DFT results

Task: estimate the HSE06+rVV10 on r2SCAN+rVV10 geometries result for Sb adatom on a free-standing 1H-WS2 monolayer containing a single top-layer S vacancy (at its adsorption site for approach from above, sheet supercell of 80 atoms).
Answer: HOMO energy relative to the vacuum level on the atom's side -6.00 eV and lowest unoccupied molecular orbital (LUMO) energy with respect to the vacuum on the atom's side of the sheet -5.40 eV

Q: What does PBEsol give for antipolar orthorhombic (Pbca) ZrO2 with Ca on 3.12% of the cation sites and compensating vacancies on 1.56% of the O sites (clamped to the polar phase's (001) plane at -1% biaxial strain, in its own lowest orientation, one quasi-random Zr31CaO63 cell) (remark: not checked against measurements)?
A: The pseudocubic short-axis length is 5.004 Å, the intermediate pseudocubic lattice parameter is 5.118 Å and the longest pseudocubic axis is 5.206 Å.

Q: What does CCSD(T)//PBE0-D3(BJ) give for the gas-phase reaction AuCl(C2H4) → AuCl + C2H4?
A: The bond dissociation enthalpy (BDE) at 298 K is 196.4 kJ/mol.

Task: estimate the PBE0-D3(BJ)/SMD//B3LYP-D4 result for the reaction of HF with GeF3–SnH3 (model compound for GeSn) that cleaves the Ge–Sn linkage in aqueous solution (associative pathway, 3 additional explicit waters, etchant concentration 1 mol/L) (remark: this method missed its lab check).
Answer: maximum Gibbs energy rise from the reactants or any minimum to a later transition state at 25 °C 182.9 kJ/mol and log10 of the reaction rate per bond in 1/s from the Eyring equation at 25 °C with 1 M etchant -19.3

Q: What does ωB97M-V/C-PCM//B3LYP-D4 give for the Si–N bond-breaking reaction between OH⁻ and a cluster mimicking silicon nitride (Si(NHSiH3)F2-NHSiH3) under aqueous conditions (associative pathway, 3 additional explicit waters, etchant concentration 1 mol/L) (remark: this method missed its lab check; ωB97M-V's Si-N barriers are far below those from measured etch rates)?
A: The maximum Gibbs energy rise from the reactants or any minimum to a later transition state at 25 °C is 54.2 kJ/mol and the log10 of the reaction rate per bond in 1/s from the Eyring equation at 25 °C with 1 M etchant is 3.3.

Task: estimate the CCSD(T)//ωB97X-D3(BJ) result for gaseous GeH2 (name: germylene).
Answer: vertical ionization energy 9.56 eV

Task: estimate the transition-state theory with Eckart tunneling on r2SCAN-D4//ωB97X-D3(BJ) result for the gas-phase protolysis Ir(C2H4)2Cp + HI → Ir(C2H4)2I + CpH (remark: the same calculation in ωB97M-V missed its lab check on rates).
Answer: log10 of the high-pressure-limit rate constant (cm³ molecule⁻¹ s⁻¹) at 100 °C -26.6, log10 of the high-pressure-limit rate constant (cm³ molecule⁻¹ s⁻¹) at 200 °C -23.9, log10 of the high-pressure-limit rate constant (cm³ molecule⁻¹ s⁻¹) at 300 °C -22.2 and log10 of the high-pressure-limit rate constant (cm³ molecule⁻¹ s⁻¹) at 400 °C -20.9

Q: What does r2SCAN-D4//ωB97X-D3(BJ) give for F⁻ formation from gaseous SiF4 by electron-induced ion-pair dissociation, leaving SiF3⁺ (remark: not checked against measurements)?
A: The thermochemical threshold E_th(0 K) is 12.80 eV.

Task: estimate the r2SCAN-D4//PBE0-D3(BJ) result for the gas-phase reaction GaBr3(PH3) → GaBr3 + PH3 (remark: this method missed its lab check).
Answer: bond dissociation enthalpy (BDE) at 298 K 64.2 kJ/mol

Task: estimate the HSE06 result for InPd2Hf2 (space group P4/mbm) (at the r2SCAN equilibrium geometry).
Answer: v_F (Fermi-surface average) 6.11 ×10⁵ m/s

Task: estimate the transition-state theory on r2SCAN+rVV10 result for the reaction [C6H5O]* + MoO2Cl2 → Cl* + [C6H5O]MoO2Cl at a full inhibitor layer of phenol (bound by phenol → C6H5O* + H*; 1.7 per nm²) on amorphous Si3N4 with 4.3 NH2 and 4.3 NH per nm² (1.16 nm² cell, gas at 10 Pa) (remark: not checked against measurements; its edge-sharing tetrahedra may be unusually reactive; one patch of a glass that a learned potential made; the slab has a lower form; with estimated vibrations).
Answer: lg(A/s⁻¹) for the forward reaction of the adsorbed reactant, T = 400 °C 13.2 and common logarithm of the forward reaction rate coefficient (per second, from the adsorbed state) at 400 °C -2.4

Task: estimate the r²SCAN result for an O atom (bonded to 2 Ga; to 3 Ga without the defect; 1.82 Å from the defect) at an O vacancy (charge 0; the missing O was bonded to 3 Ga; nearest metals Ga at 1.5 Å, Ga at 1.8 Å, Ga at 2.1 Å, Ga at 3.2 Å and Ga at 3.5 Å) in a-In-Ga-O (cation ratio In:Ga = 1:5) (remark: such values missed their lab check; a learned potential made the glass).
Answer: NQCC C_Q for ¹⁷O -6.73 MHz and quadrupolar asymmetry 0.51

Q: What does r²SCAN give for a Ga atom (neighbours O at 1.84, 1.88 and 1.89 Å; nearest metal Ga at 3.17 Å; 1.64 Å from the defect) with the most spin in its sphere at an O vacancy (charge +1; the missing O was bonded to 3 Ga; nearest metals Ga at 1.6 Å, Ga at 2.3 Å, Ga at 2.5 Å, Ga at 2.9 Å and Ga at 3.3 Å) in a-Ga-Zn-O (cation ratio Ga:Zn = 5:1) (remark: not checked against measurements; a learned potential made the glass; it may ionize in a larger cell; this method's Ga and In couplings were 30 to 70% too small in two measured radicals; the isotropic part lacks core polarization; this form is never the stable one in HSE06)?
A: The ⁶⁹Ga isotropic hyperfine coupling constant is 2916 MHz, the ⁶⁹Ga hyperfine tensor eigenvalue closest to zero is 2843 MHz, the principal ⁶⁹Ga hyperfine coupling constant of intermediate magnitude is 2844 MHz and the largest-magnitude principal component of the gallium-69 hyperfine interaction is 3061 MHz.

Q: What does transition-state theory on HSE06-D3(BJ)//r2SCAN+rVV10 give for the reaction AsH3(g) → AsH2* + H* (dissociative adsorption) at the two atoms of one dimer (bare Si and bare Si) on clean Si(001)-2×1, with one P atom in the nearest like top site that isn't bonded to the site (2.36 nm² cell) (remark: r2SCAN+rVV10 missed its lab check on barriers; the adsorbed state is at another site)?
A: The log10[k(400 °C)/s⁻¹], starting from the adsorbed state is 7.8, the log10[k(600 °C)/s⁻¹], starting from the adsorbed state is 8.9, the log10[k(800 °C)/s⁻¹], starting from the adsorbed state is 9.6 and the log10[k(1000 °C)/s⁻¹], starting from the adsorbed state is 10.1.

Q: What does r²SCAN give for the 54 Zn atoms in amorphous In-Zn oxide (In:Zn = 1:3) (defect-free, quenched sample 1) (remark: not checked against measurements; a learned potential made the glass)?
A: The initial-state σ(ΔE_B) of Zn 1s across atoms is 0.27 eV, the lowest Zn 1s core-electron binding energy (CEBE) shift from the site average in the initial-state picture is -0.49 eV and the highest initial-state Zn 1s binding energy minus the mean for the same atoms is 0.56 eV.

Q: What does ωB97M-V//ωB97X-D3(BJ) give for the gas-phase dissociative electron attachment e⁻ + ZrMe3 → ZrMe2 + CH3⁻ (remark: not checked against measurements; a ground state's spin is unsure)?
A: The thermochemical threshold E_th(0 K) is 3.17 eV.